DFT results

Calculations on the (010) surface of LiBe2BO4 [Pc] with r2SCAN meta-GGA yield a surface energy of 1.09 J/m².

With r2SCAN meta-GGA, we obtain for the (11-20) face of cobalt gallium nitride (CoGa4N5) [P3m1, No. 156] a surface energy of 1.82 J/m².

Calculations on the (101) surface of CaNi2O4 [Pnma] with r2SCAN meta-GGA yield a surface energy of 1.34 J/m².

Calculations on La2NdGa3Al2O12 (100) [I41/acd, No. 142] with r2SCAN meta-GGA (remark: may be polar) yield a surface energy of 1.50 J/m².

Calculations on the (110) surface of CsCuGeTe3 [P4cc] with r2SCAN meta-GGA (remark: perhaps lowered by a distortion) yield a surface energy of 0.16 J/m².

Calculations on ordered Ba0.25Sr0.75WON2 (010) [P1, No. 1] with r2SCAN meta-GGA yield a surface energy of 1.85 J/m².

Calculations on the (110) face of cesium thallium zirconium telluride (CsTlZrTe3) [P21/c, No. 14] with r2SCAN meta-GGA yield a surface energy of 0.11 J/m².

With r2SCAN meta-GGA, we obtain for the (111) face of tungsten osmium aluminum germanide (WOs2Al3Ge2) [P4/mmm, No. 123] a surface energy of 2.03 J/m².

With r2SCAN meta-GGA, we obtain for the (001) face of bismuth platinum oxide (Bi7Pt10O24) [P1, No. 1] a surface energy of 0.55 J/m².

With r2SCAN meta-GGA, we obtain for ZnHf2Zr3Ta2O16 (110) [P1, No. 1] (remark: perhaps lowered by a distortion) a surface energy of 1.44 J/m².

With r²SCAN+rVV10, we obtain for the (0001) face of trifluorosulfonium tetrafluoroborate ((SF3)(BF4)) [P-3, No. 147] a surface energy of 0.08 J/m².

With r²SCAN+rVV10, we obtain for MgSn3Ge4Te8 (01-12) [R3m, No. 160] a surface energy of 0.36 J/m².